r²SCAN-D4//ωB97X-D3(BJ) run on gas-phase dissociative ionization e⁻ + Ir(C5Me5)(C2H4) → Ir(C2H4)⁺ + C5Me5 + 2 e⁻ (remark: not checked against measurements) finished: thermodynamic threshold energy at 0 K = 11.55 eV
B2GP-PLYP-D3(BJ)//ωB97X-D3(BJ) run on the gas-phase dissociative ionization e⁻ + CF3CHFCF3 → i-C3F7⁺ + H + 2 e⁻, parent molecule: 1,1,1,2,3,3,3-heptafluoropropane (remark: this method's mean absolute error is over its lab check's limit) finished: thermodynamic threshold energy at 0 K = 14.32 eV
B2GP-PLYP-D3(BJ)//ωB97X-D3(BJ) run on dissociative electron attachment to gas-phase (InCl₃)2 yielding InCl₃⁻ and InCl₃ (remark: not checked against measurements) finished: thermodynamic threshold energy at 0 K = -1.00 eV
PBE0-D3(BJ)//ωB97X-D3(BJ) run on electron-impact fragmentation of ZrF₄(AsH₃) gas into the cation ZrF₃(AsH₃)⁺ and the atomic anion F⁻ (remark: not checked against measurements) finished: thermodynamic threshold energy at 0 K = 9.57 eV
ωB97M-V//ωB97X-D3(BJ) run on gas-phase dissociative ionization e⁻ + HNEtMe → NHEt + CH3⁺ + 2 e⁻, parent molecule: ethylmethylamine finished: thermodynamic threshold energy at 0 K = 13.16 eV
B2GP-PLYP-D3(BJ)//ωB97X-D3(BJ) run on the gas-phase dissociative ionization e⁻ + POCl → PO⁺ + Cl + 2 e⁻ (remark: not checked against measurements) finished: thermodynamic threshold energy at 0 K = 12.04 eV
ωB97M-V//ωB97X-D3(BJ) run on the gas-phase dissociative ionization e⁻ + SiHFClI → SiHClI + F⁺ + 2 e⁻ (remark: not checked against measurements) finished: thermodynamic threshold energy at 0 K = 23.93 eV
CCSD(T)//ωB97X-D3(BJ) run on gas-phase dissociative ionization e⁻ + ZrCpH3 → ZrH3⁺ + Cp + 2 e⁻ (remark: not checked against measurements) finished: thermodynamic threshold energy at 0 K = 12.24 eV
PBE0-D3(BJ)//ωB97X-D3(BJ) run on gas-phase dissociative electron attachment e⁻ + SnH2(py) → SnH(py)⁻ + H, py: pyridine (remark: not checked against measurements; a ground state's spin is unsure) finished: thermodynamic threshold energy at 0 K = 1.81 eV
B2GP-PLYP-D3(BJ)//ωB97X-D3(BJ) run on gas-phase dissociative electron attachment e⁻ + SiCl2(NHMe2) → SiCl(NHMe2) + Cl⁻ (remark: not checked against measurements) finished: thermodynamic threshold energy at 0 K = 0.91 eV
ωB97M-V//ωB97X-D3(BJ) run on gas-phase dissociative electron attachment e⁻ + SiEt(NMe2) → SiEt⁻ + NMe2 (remark: not checked against measurements) finished: thermodynamic threshold energy at 0 K = 3.28 eV
CCSD(T)//ωB97X-D3(BJ) run on the gas-phase dissociative ionization e⁻ + InFCl2 → InCl2⁺ + F + 2 e⁻ (remark: not checked against measurements) finished: thermodynamic threshold energy at 0 K = 12.66 eV
r²SCAN-D4//ωB97X-D3(BJ) run on gas-phase dissociative electron attachment e⁻ + SnMe2F → SnMe2 + F⁻ (remark: not checked against measurements) finished: thermodynamic threshold energy at 0 K = 0.93 eV
B2GP-PLYP-D3(BJ)//ωB97X-D3(BJ) run on the gas-phase dissociative ionization e⁻ + RuOBr2 → RuBr2⁺ + O + 2 e⁻ (remark: not checked against measurements; a ground state's spin is unsure) finished: thermodynamic threshold energy at 0 K = 14.04 eV
PBE0-D3(BJ)//ωB97X-D3(BJ) run on dissociative electron capture by gaseous SnHCl to give SnH + Cl⁻ (remark: not checked against measurements) finished: thermodynamic threshold energy at 0 K = 0.32 eV
PBE0-D3(BJ)//ωB97X-D3(BJ) run on dissociative attachment of a free electron to MnCl(CO) (gas phase, products Mn(CO)⁻ and Cl) (remark: not checked against measurements) finished: thermodynamic threshold energy at 0 K = 3.92 eV